Simulation summary

crystal, case, theory, remark, "E_def,surf [eV]", adsorbate deformation energy [eV], interaction energy of the deformed adsorbate and surface [eV], nonlocal vdW term of the adsorption energy [eV]
MgCp2 adsorbed on bare anatase TiO2(101), "not dissociated, surface concentration 0.86E14 cm-2", r²SCAN+rVV10, "partly dissociated, with a bond stretched by over 18%", 1.38, 3.27, -6.08, -0.72